At the r²SCAN level, an O atom (bonded to 1 In and 2 Ga; 3.91 Å from the defect) at an O vacancy holding one H (charge +1; as H on metal; the missing O was bonded to 2 In and 1 Ga; nearest metals Ga at 1.9 Å, In at 2.1 Å, In at 2.5 Å, Ga at 3.5 Å and In at 3.5 Å) in amorphous InGaZnO4 quenched at 270 K/ps (remark: not checked against measurements; a learned potential made the glass; without the cell's charged background, about 0.2 eV higher per unit of positive charge; with the core hole its sign may differ) shows an initial-state oxygen 1s core-electron binding energy minus its mean value in the film without defects of 0.05 eV and an initial-state chemical shift of the O 1s XPS binding energy from the same atom's defect-free value of -0.04 eV. At the r²SCAN level, an O atom (bonded to 1 In and 3 Zn; 3.94 Å from the defect) at an O vacancy (charge 0; the missing O was bonded to 3 In; nearest metals In at 1.8 Å, In at 1.9 Å, In at 2.3 Å, Zn at 3.1 Å and Zn at 3.2 Å) in amorphous oxide of In and Zn in the atomic ratio 1:5 (remark: not checked against measurements; a learned potential made the glass; with the core hole its sign may differ) shows an initial-state oxygen 1s core-electron binding energy minus its mean value in the film without defects of -0.08 eV and an initial-state chemical shift of the O 1s XPS binding energy from the same atom's defect-free value of -0.02 eV. According to r²SCAN, an O atom (bonded to 3 Ga; 2.90 Å from the defect) at an O vacancy (charge +2; the missing O was bonded to 2 Ga and 1 Zn; nearest metals Zn at 2.1 Å, Ga at 2.7 Å, Ga at 2.9 Å, Ga at 3.3 Å and Ga at 3.3 Å) in amorphous In-Ga-Zn oxide (In:Ga:Zn = 1:2:1) (remark: not checked against measurements; a learned potential made the glass; includes a lasting rearrangement of the glass; without the cell's charged background, about 0.2 eV higher per unit of positive charge; with the core hole its sign may differ) has an initial-state oxygen 1s core-electron binding energy minus its mean value in the film without defects of 0.20 eV and an initial-state chemical shift of the O 1s XPS binding energy from the same atom's defect-free value of -0.07 eV. According to r²SCAN, an O atom (bonded to 2 In and 2 Ga; 3.19 Å from the defect) at an O vacancy (charge 0; the missing O was bonded to 3 Ga; nearest metals Ga at 1.4 Å, Ga at 1.5 Å, Ga at 2.3 Å, Ga at 2.7 Å and Ga at 3.4 Å) in amorphous oxide of In and Ga in the atomic ratio 1:5 (remark: not checked against measurements; a learned potential made the glass; includes a lasting rearrangement of the glass; with the core hole its sign may differ) has an initial-state oxygen 1s core-electron binding energy minus its mean value in the film without defects of 0.11 eV and an initial-state chemical shift of the O 1s XPS binding energy from the same atom's defect-free value of 0.02 eV. At the r²SCAN level, an O atom (neighbours Zn at 1.91 Å (which has 3 O), Zn at 1.97 Å (4 O), Zn at 2.03 Å (4 O), Zn at 2.07 Å (4 O); 2.57 Å from the defect) at an O vacancy holding one H (charge -1; as H on metal; the missing O was bonded to 1 In, 1 Ga and 2 Zn; nearest metals Zn at 2.0 Å, In at 2.1 Å, Zn at 2.3 Å, Ga at 2.4 Å and Zn at 2.9 Å) in amorphous In-Ga-Zn oxide (In:Ga:Zn = 5:1:6) (remark: not checked against measurements; a learned potential made the glass; it may ionize in a larger cell; metals trap two of the electrons, and in HSE06 such forms are almost never as stable as charge +1; without the cell's charged background, about 0.2 eV higher per unit of positive charge; with the core hole its sign may differ) shows an initial-state oxygen 1s core-electron binding energy minus its mean value in the film without defects of 0.52 eV and an initial-state chemical shift of the O 1s XPS binding energy from the same atom's defect-free value of 0.69 eV. According to r²SCAN, an O atom (bonded to 3 Ga; 2.88 Å from the defect) at an O vacancy (charge +2; the missing O was bonded to 1 In and 2 Ga; nearest metals Ga at 2.1 Å, In at 2.1 Å, Ga at 2.2 Å, Ga at 2.6 Å and Ga at 3.4 Å) in amorphous oxide of In and Ga in the atomic ratio 1:2 (remark: not checked against measurements; a learned potential made the glass; includes a lasting rearrangement of the glass; without the cell's charged background, about 0.2 eV higher per unit of positive charge; with the core hole its sign may differ) has an initial-state oxygen 1s core-electron binding energy minus its mean value in the film without defects of 0.86 eV and an initial-state chemical shift of the O 1s XPS binding energy from the same atom's defect-free value of 0.24 eV. According to r²SCAN, an O atom (bonded to 2 In, 1 Ga and 1 Zn; 3.84 Å from the defect) at an O vacancy holding one H (charge +1; as H on metal; the missing O was bonded to 2 In and 1 Zn; nearest metals In at 1.9 Å, In at 2.2 Å, Zn at 3.0 Å, Ga at 3.2 Å and In at 3.7 Å) in amorphous 3:1:1 indium-gallium-zinc oxide (remark: not checked against measurements; a learned potential made the glass; includes a lasting rearrangement of the glass; without the cell's charged background, about 0.2 eV higher per unit of positive charge; with the core hole its sign may differ) has an initial-state oxygen 1s core-electron binding energy minus its mean value in the film without defects of 0.53 eV and an initial-state chemical shift of the O 1s XPS binding energy from the same atom's defect-free value of 0.23 eV. At the r²SCAN level, an O atom (bonded to 2 In and 2 Zn; 2.67 Å from the defect) at an O vacancy holding one H (charge -1; as H on metal; the missing O was bonded to 2 In and 2 Zn; nearest metals In at 2.1 Å, Zn at 2.2 Å, Zn at 2.3 Å, In at 2.4 Å and In at 2.8 Å) in amorphous 4:2:3 indium-gallium-zinc oxide (remark: not checked against measurements; a learned potential made the glass; it may ionize in a larger cell; metals trap two of the electrons, and in HSE06 such forms are almost never as stable as charge +1; without the cell's charged background, about 0.2 eV higher per unit of positive charge; with the core hole its sign may differ) shows an initial-state oxygen 1s core-electron binding energy minus its mean value in the film without defects of 0.55 eV and an initial-state chemical shift of the O 1s XPS binding energy from the same atom's defect-free value of 0.29 eV. At the r²SCAN level, an O atom (bonded to 1 In and 2 Ga; 2.62 Å from the defect) at interstitial H (charge +1; as a hydroxyl; nearest metals Ga at 2.4 Å, Ga at 2.5 Å, Ga at 2.6 Å, Ga at 2.6 Å and In at 2.7 Å) in amorphous 1:4:1 indium-gallium-zinc oxide (remark: not checked against measurements; a learned potential made the glass; without the cell's charged background, about 0.2 eV higher per unit of positive charge; with the core hole its sign may differ) shows an initial-state oxygen 1s core-electron binding energy minus its mean value in the film without defects of -0.64 eV and an initial-state chemical shift of the O 1s XPS binding energy from the same atom's defect-free value of 0.15 eV. According to r²SCAN, an O atom (bonded to 3 Ga; to 4 Ga without the defect; 2.44 Å from the defect) at an O vacancy (charge +2; the missing O was bonded to 3 Ga; nearest metals Ga at 2.1 Å, Ga at 2.1 Å, Ga at 2.3 Å, Ga at 2.7 Å and Ga at 3.1 Å) in amorphous Ga2O3 (remark: not checked against measurements; a learned potential made the glass; without the cell's charged background, about 0.2 eV higher per unit of positive charge; with the core hole its sign may differ) has an initial-state oxygen 1s core-electron binding energy minus its mean value in the film without defects of 0.16 eV and an initial-state chemical shift of the O 1s XPS binding energy from the same atom's defect-free value of -0.25 eV. At the r²SCAN level, an O atom (bonded to 2 In and 2 Zn; to 2 In and 1 Zn without the defect; 3.08 Å from the defect) at interstitial H (charge +1; as a hydroxyl; nearest metals Zn at 2.6 Å, In at 2.8 Å, Zn at 2.8 Å, In at 2.9 Å and Ga at 3.0 Å) in amorphous 5:1:3 indium-gallium-zinc oxide (remark: not checked against measurements; a learned potential made the glass; includes a lasting rearrangement of the glass; without the cell's charged background, about 0.2 eV higher per unit of positive charge; with the core hole its sign may differ) shows an initial-state oxygen 1s core-electron binding energy minus its mean value in the film without defects of 0.18 eV and an initial-state chemical shift of the O 1s XPS binding energy from the same atom's defect-free value of 0.47 eV. According to r²SCAN, an O atom (bonded to 1 In, 1 Ga and 2 Zn; 2.74 Å from the defect) at interstitial H (charge -1; as H on metal; nearest metals Zn at 1.6 Å, Ga at 1.8 Å, In at 3.0 Å, In at 3.2 Å and Zn at 3.3 Å) in amorphous 2:1:1 indium-gallium-zinc oxide (remark: not checked against measurements; a learned potential made the glass; usually not the lowest form at this charge; without the cell's charged background, about 0.2 eV higher per unit of positive charge; with the core hole its sign may differ) has an initial-state oxygen 1s core-electron binding energy minus its mean value in the film without defects of -0.28 eV and an initial-state chemical shift of the O 1s XPS binding energy from the same atom's defect-free value of -0.08 eV. At the r²SCAN level, an O atom (bonded to 4 In; 3.06 Å from the defect) at an O vacancy holding one H (charge +1; as H on metal; the missing O was bonded to 4 In; nearest metals In at 2.1 Å, In at 2.2 Å, In at 2.6 Å, In at 3.0 Å and In at 3.5 Å) in amorphous oxide of In and Zn in the atomic ratio 2:1 (remark: not checked against measurements; a learned potential made the glass; without the cell's charged background, about 0.2 eV higher per unit of positive charge; with the core hole its sign may differ) shows an initial-state oxygen 1s core-electron binding energy minus its mean value in the film without defects of 0.10 eV and an initial-state chemical shift of the O 1s XPS binding energy from the same atom's defect-free value of 0.11 eV. According to r²SCAN, an O atom (bonded to 2 In and 2 Zn; 3.98 Å from the defect) at interstitial H (charge -1; as a hydroxyl; nearest metals In at 2.6 Å, Zn at 2.6 Å, In at 2.6 Å, Zn at 2.7 Å and In at 2.9 Å) in amorphous oxide of In and Zn in the atomic ratio 1:1 (remark: not checked against measurements; a learned potential made the glass; it may ionize in a larger cell; metals trap two of the electrons, and in HSE06 such forms are almost never as stable as charge +1; without the cell's charged background, about 0.2 eV higher per unit of positive charge; with the core hole its sign may differ) has an initial-state oxygen 1s core-electron binding energy minus its mean value in the film without defects of 0.63 eV and an initial-state chemical shift of the O 1s XPS binding energy from the same atom's defect-free value of 0.27 eV. At the r²SCAN level, an O atom (bonded to 4 In; 3.47 Å from the defect) at an O vacancy (charge 0; the missing O was bonded to 2 In and 2 Ga; nearest metals Ga at 1.8 Å, In at 1.9 Å, Ga at 2.2 Å, In at 2.7 Å and Ga at 3.3 Å) in amorphous oxide of In and Ga in the atomic ratio 3:1 (remark: not checked against measurements; a learned potential made the glass; it may ionize in a larger cell; with the core hole its sign may differ) shows an initial-state oxygen 1s core-electron binding energy minus its mean value in the film without defects of -0.04 eV and an initial-state chemical shift of the O 1s XPS binding energy from the same atom's defect-free value of -0.05 eV. At the r²SCAN level, an O atom (bonded to 3 In and 1 Ga; to 2 In and 1 Ga without the defect; 3.38 Å from the defect) at an O vacancy (charge 0; the missing O was bonded to 2 In and 1 Ga; nearest metals In at 1.6 Å, In at 1.8 Å, Ga at 2.8 Å, In at 3.2 Å and In at 3.9 Å) in amorphous 4:1:1 indium-gallium-zinc oxide (remark: not checked against measurements; a learned potential made the glass; includes a lasting rearrangement of the glass; with the core hole its sign may differ) shows an initial-state oxygen 1s core-electron binding energy minus its mean value in the film without defects of 0.30 eV and an initial-state chemical shift of the O 1s XPS binding energy from the same atom's defect-free value of 0.16 eV.